First-principles data

HSE predicts that GaAl₅SbAs₅ in Pmm2 (sheared by +1.5% between the [100] and [010] axes) has a calculated energy gap of 1.6 eV.
r²SCAN predicts that Sr₂RuAlO₆ in Fm3̄m (+2% equibiaxial strain in (001)) (remark: not the ground state) has a mean atomic volume of 12 Å3/atom.